{"compound": "NiAu2O2", "space_group": "R-3m, rhombohedral", "method": "DFT (r2SCAN)", "ρ [g/cm3]": 12.62, "E_coh per atom [eV per atom]": 4.01, "N(EF) [per eV per atom]": 0.35}
{"compound": "Ti7Mo2C6Sb2", "space_group": "C2/m, monoclinic", "method": "DFT (r2SCAN)", "formation energy [eV per atom]": -0.72}
{"compound": "K3Y3AgMgGaSe3S6", "space_group": "P1, triclinic", "method": "DFT (r2SCAN)", "B0 [GPa]": 47}
{"compound": "InVO4", "space_group": "Cmcm, orthorhombic", "method": "G0W0 with spin-orbit coupling", "calculated energy band gap [eV]": 5.35}
{"compound": "PbHg6Al8Te20", "space_group": "I-4, tetragonal", "method": "DFT (r2SCAN)", "shear modulus G [GPa]": 16, "Young's modulus [GPa]": 41}
{"compound": "IrPd7Bi2Sb6(10-10)", "space_group": "P-3m1, trigonal", "method": "RPBE", "hydrogen adsorption energy calculated with the RPBE functional [eV]": -0.23, "sulfur adsorption energy calculated with the RPBE functional [eV]": -0.23, "hydrogen adsorption energy minus sulfur adsorption energy calculated with the RPBE functional [eV]": 0.00}
{"compound": "YAlHf2O7", "space_group": "Cmcm", "method": "DFT (r2SCAN)", "mean atomic volume [A^3/atom]": 11.2}
{"compound": "Ca12Gd5AlTa6O36", "space_group": "P-1, triclinic", "method": "hybrid DFT (HSE06)", "calculated energy band gap [eV]": 5.43}
{"compound": "Si2BP", "space_group": "I-42d, tetragonal", "method": "r2SCAN+rVV10", "ρ [g/cm3]": 2.69, "energy above the convex hull of competing phases [meV/atom]": 34, "E_coh per atom [eV per atom]": 5.08}
{"compound": "W7O16", "space_group": "Imm2", "method": "r2SCAN+U", "mean atomic volume [A^3/atom]": 12.0}
{"compound": "Mg4Fe7V(SO4)8F8", "space_group": "P-1, triclinic", "method": "r2SCAN+U", "remark": "the magnetic order is undecided", "magnetization M [Bohr magnetons per atom]": 0.02}
{"compound": "BiAl(BO3)2", "space_group": "R-3, rhombohedral", "method": "DFT (r2SCAN)", "ion-clamped dielectric constant (r²SCAN)": 3.91}